First-principles data

Task: estimate the rev-vdW-DF2 result for decomposition of adsorbed CH2C(CH)CH2 to adsorbed CH2CCH2 and adsorbed CH on Al/Rh-terminated RhAl(110) (remark: the saddle has no imaginary mode on a rigid slab).
Answer: C–C distance at the transition state (breaking bond) 2.42 angstrom, q_Bader(ads) at the TS -1.23 e and ΔE_ZPE‡ for the forward reaction -0.13 eV

Task: estimate the rev-vdW-DF2 result for the surface reaction CH2C(C)CH_ads → CH2CC_ads + CH_ads on RuAl(100), Al termination.
Answer: C–C distance at the transition state (breaking bond) 2.18 angstrom, ν‡ (magnitude of the imaginary frequency, fixed slab) 360 cm^-1, q_Bader(ads) at the TS -3.35 e and ΔE_ZPE‡ for the forward reaction -0.12 eV

Q: What does rev-vdW-DF2 give for the reaction cyclo[CCCHCHCH]* → CCHCHCHC* on Si/Ti-terminated C54-TiSi2(131) (axes a < b < c)?
A: The C–C distance at the transition state (breaking bond) is 2.03 angstrom, the ν‡ (magnitude of the imaginary frequency, fixed slab) is 370 cm^-1, the q_Bader(ads) at the TS is -2.44 e and the ΔE_ZPE‡ for the forward reaction is -0.10 eV.

Task: estimate the rev-vdW-DF2 result for Mo(110): NCCN* → 2 CN*.
Answer: C–C distance at the transition state (breaking bond) 1.93 angstrom, ν‡ (magnitude of the imaginary frequency, fixed slab) 336 cm^-1, q_Bader(ads) at the TS -2.35 e and ΔE_ZPE‡ for the forward reaction -0.05 eV

Q: What does rev-vdW-DF2 give for the reaction chain-C6* → CCCC* + C2* on Si-terminated Mo3Si(110) (chain-C6: a chain of bare carbon atoms)?
A: The C–C distance at the transition state (breaking bond) is 2.14 angstrom, the ν‡ (magnitude of the imaginary frequency, fixed slab) is 259 cm^-1, the q_Bader(ads) at the TS is -4.68 e and the ΔE_ZPE‡ for the forward reaction is -0.07 eV.

Q: What does rev-vdW-DF2 give for c-[CCCH2CH2CH(O)CCHCH2]* → CCHCH2CCCH2CH2CHO* on Ir(211)?
A: The C–C distance at the transition state (breaking bond) is 2.10 angstrom, the ν‡ (magnitude of the imaginary frequency, fixed slab) is 485 cm^-1, the q_Bader(ads) at the TS is -0.87 e and the ΔE_ZPE‡ for the forward reaction is -0.08 eV.

Q: What does rev-vdW-DF2 give for the reaction CH3CH* → CH3* + CH* on Si-terminated PtSi(011) (axes b < a < c)?
A: The C–C distance at the transition state (breaking bond) is 2.07 angstrom, the ν‡ (magnitude of the imaginary frequency, fixed slab) is 487 cm^-1, the q_Bader(ads) at the TS is -1.10 e and the ΔE_ZPE‡ for the forward reaction is -0.11 eV.

Q: What does rev-vdW-DF2 give for breakdown of CHCHCCHCH already adsorbed on copper (111) into CHCHCCH* and CH*?
A: The C–C distance at the transition state (breaking bond) is 2.15 angstrom, the ν‡ (magnitude of the imaginary frequency, fixed slab) is 303 cm^-1, the q_Bader(ads) at the TS is -1.22 e and the ΔE_ZPE‡ for the forward reaction is -0.09 eV.